When a C atom (in C9H24HfN3; bonded to 3 H and N; C-N 1.46 Å) of the adsorbed product of the step Hf(NEtMe)4 → Hf(NEtMe)3* + NEtMe* on pristine (-111) facet of m-HfO₂ (surface coverage 0.76 nm⁻²) is calculated with r²SCAN on r²SCAN+rVV10 geometries (remark: the product may have lower forms), the ground-state Bader charge of C is 0.38 e, the atoms-in-molecules (AIM) charge on C with the core vacancy present and its charge counted is -0.74 e and the screening electrons gained by the adsorbate with the core hole (Bader count, which overstates charge transfer) is 0.19.
When a C atom (bonded to 3 H and Al, and to Ni of the surface; C-Al 2.14 Å, C-surface Ni 2.15 Å) of intact adsorbed AlMe3 on clean NiSi(010) surface (indexed in Pnma with b as the shortest axis) (surface coverage 0.89 nm⁻²) is calculated with r²SCAN on r²SCAN+rVV10 geometries (remark: the thin slab distorts; the surface is metastable, as it has a lower form; at best metastable, as a reacted form is lower), the ground-state Bader charge of C is -0.53 e, the atoms-in-molecules (AIM) charge on C with the core vacancy present and its charge counted is -1.29 e and the screening electrons gained by the adsorbate with the core hole (Bader count, which overstates charge transfer) is 0.53.
When a C atom (in C4H10Al; bonded to 3 H and C; 2.7 Å above the adsorbate-free surface's top heavy atom) of the adsorbed product of the step O-H* + AlEt3 → O-AlEt2* + C2H6 on OH-terminated α-cristobalite SiO₂(101) bearing 4.9 single Si–OH groups per square nanometer (surface coverage 0.61 nm⁻²) is calculated with r²SCAN on r²SCAN+rVV10 geometries (remark: the product may have lower forms), the ground-state Bader charge of C is 0.01 e, the atoms-in-molecules (AIM) charge on C with the core vacancy present and its charge counted is -1.07 e and the screening electrons gained by the adsorbate with the core hole (Bader count, which overstates charge transfer) is 0.06.
We ran r²SCAN on r²SCAN+rVV10 geometries on a C atom (bonded to H, C and S, and to Rh of the surface; one of 2 alike) of intact adsorbed thiophene on clean (111) surface of rhodium (surface coverage 1.01 nm⁻²) (remark: at best metastable, as a reacted form is lower) and found that its ground-state Bader charge of C is -0.21 e, its atoms-in-molecules (AIM) charge on C with the core vacancy present and its charge counted is -1.14 e and its screening electrons gained by the adsorbate with the core hole (Bader count, which overstates charge transfer) is 0.88.